r2SCAN ΔSCF gives the $\mathrm{Hf_{In}}$-$\mathrm{Hf_{In}}$ complex in InGaZnO$_4$ (space group P2/m) (Ga and Zn ordered in rows, charge +2, on the In site with 6 O at 2.17 to 2.23 Å, atom: O with 2 Ga at 1.86 to 2.05 Å and 2 Zn at 2.04 Å, 5.0 Å from the defect) (remark: such values missed their lab check) an oxygen 1s core-electron binding energy minus its value at the same site in the defect-free lattice of 0.93 eV, an O 1s core-level binding energy shift relative to the average over O sites in the perfect crystal of 1.00 eV, an initial-state term of ΔE$_B$(O 1s) (defective minus perfect crystal, same site) of 0.96 eV and a ΔE$_B$(O 1s) due to final-state effects (vs. the same site in the pristine host) of -0.03 eV.